First-principles data

We ran GGA-PBE on Li2VCrO4 in C2/m (-1.5% uniaxial strain along [001]) and found that its lattice constant a is 9.966 Å, its lattice constant b is 2.911 Å, its lattice constant c is 4.895 Å, its density is 4.284 g/cm³, its mean distance to the nearest neighbour is 2.022 Å and its shortest distance from O to its first shell of neighbours is 2.004 Å.
We ran PBE+D3(BJ) on AlB₃N₃P in Pmm2, no. 25 (remark: doubtful) and found that its mean electron mass is 0.57 m_e.
We ran GGA-PBEsol on BaNi₂AsSb in I4mm, no. 107 (+4.5% strain along [001], no Poisson relaxation) and found that its density of states within about 0.2 eV of the Fermi level is 0.727 states/eV per atom, its energy relative to the unstrained cell is 6.623 meV/atom and its uniaxial stress, positive in tension is 2.328 GPa.
When MnCoNi₂ in Pmmm, no. 47 (-4.5% strain along [001], no Poisson relaxation) is calculated with GGA-PBE (remark: doubtful), the energy relative to the unstrained cell is 26.53 meV/atom.